polar Pca2₁ phase of HfO$_2$ with 3.12 cat.% Ba and compensating vacancies on 1.56% of O sites, (111) film, -3% biaxial strain, one Hf$_{31}$BaO$_{63}$ SQS by r²SCAN+rVV10 → ⟨Z*⟩ of Ba 2.89 e, ⟨Z*⟩ of Hf 5.19 e, ⟨Z*⟩ of O -2.60 e